The (0001) extrinsic stacking fault in hexagonal gallium phosphide (GaP) (space group #186) was studied in PBEsol on r²SCAN geometries, where its electron potential-energy step across the fault, towards the cation face equals 0.015 eV.
The coherent (111) twin boundary in cubic silicon carbide (SiC) (space group #216) (rotation twin, stretched 3% perpendicular to the twin plane, work against the corresponding constant stress counted) was studied in PBEsol on r²SCAN geometries, where its electron potential-energy step across the fault, towards the cation face equals 0.087 eV.
Within HSE06 on r²SCAN geometries, the intrinsic stacking fault (ISF) on (111) in cubic gallium arsenide (GaAs) (space group #216) (compressed by 3% perpendicular to the plane, with the work term for that constant stress included) is found to have an electron potential-energy step across the fault, towards the cation face of 0.004 eV.
The coherent (111) twin boundary in cubic beryllium selenide (BeSe) (space group #216) (twinned by rotation, polarity preserved) was studied in LDA on r²SCAN geometries, where its electron potential-energy step across the fault, towards the cation face equals -0.011 eV.
Within PBEsol on r²SCAN geometries, the intrinsic I1 fault on the (0001) plane in hexagonal gallium nitride (GaN) (space group #186) (εzz = +3% (z ∥ plane normal), enthalpy at the corresponding fixed σzz) is found to have an electron potential-energy step across the fault, towards the cation face of -0.062 eV.
The intrinsic stacking fault (ISF) on (111) in cubic cadmium telluride (CdTe) (space group #216) (compressed by 3% perpendicular to the plane, with the work term for that constant stress included) was studied in PBEsol on r²SCAN geometries, where its electron potential-energy step across the fault, towards the cation face equals 0.013 eV.